First-principles data

Formula	Case	Method	Shortest Al–F bond distance [Å]	Longest Al–F bond length [Å]	Shortest Al–OH2 bond length [Å]	Longest Al–OH2 bond length [Å]
water-solvated [AlF₃(H₂O)₃] complex	oct., spin mult. 1	B3LYP-D4/C-PCM with no outer waters	1.754	1.759	1.994	2.048